Calculated properties

crystal; symmetry; system; functional; remark; total energy with respect to the P3121 structure [meV per atom]
t-Se; -; -; LDA; doubtful: it includes the strain energy of another functional's geometry; 0.02
rock-salt HgTe; -; started as rocksalt; optB88-vdW; doubtful: it includes the strain energy of another functional's geometry; -5.97
BeF2; P6222; -; PET-MAD-S 1.6 (machine-learned potential); -; 8.63
alpha-quartz GeO2; -; -; r²SCAN+D3(BJ); doubtful: it includes the strain energy of another functional's geometry; 0.01
tetragonal AlNO4; I-4; -; r²SCAN; doubtful: it includes the strain energy of another functional's geometry; -37.08
FePO4-II; -; -; PET-OMat-S (machine-learned potential); -; 16.23
TiO2 (anatase); -; -; r²SCAN; doubtful: it includes the strain energy of another functional's geometry; -152.7
SiO2; P6222; -; RPBE; doubtful: it includes the strain energy of another functional's geometry; -6.44